Calculated properties

amorphous InGaZnO4 of low density (5.53 g/cm³), Ga atom (bonded to 4 O; 3.94 Å from the defect) at interstitial H (charge -1; as H on metal; nearest metals In at 1.7 Å, Zn at 2.7 Å, In at 2.7 Å, Zn at 3.9 Å and Ga at 3.9 Å) / LAK on r2SCAN geometries (remark: such values missed their lab check; a learned potential made the glass; usually not the lowest form at this charge; includes a lasting rearrangement of the glass) / ⁷¹Ga quadrupole coupling C_Q (eQV_zz/h) 10.8 MHz